DFT results

intermetallic HfAu3 [Pmmn], a < b setting; HSE06 (remark: not checked against measurements); areal ballistic conductance for transport normal to the (001) plane: 0.346 ×10¹⁵ S/m²; areal ballistic conductance for transport normal to the (100) plane: 0.475 ×10¹⁵ S/m²; areal ballistic conductance for transport normal to the (010) plane: 0.680 ×10¹⁵ S/m²; areal ballistic conductance for transport normal to the (110) plane: 0.536 ×10¹⁵ S/m²; areal ballistic conductance for transport normal to the (101) plane: 0.445 ×10¹⁵ S/m²; areal ballistic conductance for transport normal to the (011) plane: 0.530 ×10¹⁵ S/m²
YCoGe2 [Cmcm]; RPBE (remark: not checked against measurements); areal ballistic conductance for transport normal to the (111) plane: 0.648 ×10¹⁵ S/m²; ballistic conductance per area, mean over all planes: 0.551 ×10¹⁵ S/m²
intermetallic Pd2In [Pnma]; LAK (remark: not checked against measurements); areal ballistic conductance for transport normal to the (111) plane: 0.605 ×10¹⁵ S/m²; ballistic conductance per area, mean over all planes: 0.595 ×10¹⁵ S/m²
intermetallic ScPtGa [Pnma]; r2SCAN (remark: not checked against measurements); areal ballistic conductance for transport normal to the (111) plane: 0.580 ×10¹⁵ S/m²; ballistic conductance per area, mean over all planes: 0.554 ×10¹⁵ S/m²
Sc3OsC4 [Immm]; PBEsol (remark: not checked against measurements; the lattice has imaginary phonons at 295 K in one or more functionals); areal ballistic conductance for transport normal to the (111) plane: 0.476 ×10¹⁵ S/m²; ballistic conductance per area, mean over all planes: 0.446 ×10¹⁵ S/m²
niobium boride Nb3B4 [Immm]; r2SCAN+SOC (remark: not checked against measurements); areal ballistic conductance for transport normal to the (111) plane: 0.726 ×10¹⁵ S/m²; ballistic conductance per area, mean over all planes: 0.709 ×10¹⁵ S/m²
intermetallic Mg3Pt [P6_3cm], after r2SCAN structural relaxation; PBEsol; areal ballistic conductance for transport normal to the (0001) plane: 0.546 ×10¹⁵ S/m²; areal ballistic conductance for transport normal to the (10-10) plane: 0.523 ×10¹⁵ S/m²; areal ballistic conductance for transport normal to the (11-20) plane: 0.534 ×10¹⁵ S/m²; areal ballistic conductance for transport normal to the (10-11) plane: 0.560 ×10¹⁵ S/m²